DFT results

[hybrid DFT (HSE06)] monoclinic K3Ag2AuAs2 (C2/m), under biaxial strain of -1.2% in the (001) plane: calculated band gap = 1.5 eV
[PET-OMAD-S+D3(BJ) (machine-learned potential)] tetragonal BiSF (P4/nmm): V/N = 17 Å^3/atom
[DFT (r2SCAN)] trigonal Hf3NbC2Si2 (P3m1), uniaxial [1-100] strain of +4.5%, laterally clamped: near-Fermi-level density of states (DOS, window half-width ≈ 0.2 eV) = 0.426 states/eV per atom, strain energy per atom = 23.00 meV/atom, applied uniaxial stress (σ > 0 for tension) = 10.62 GPa
[N12] orthorhombic Ta5Ga6 (Cmmm), at p = 20 GPa: V/N = 15 Å^3/atom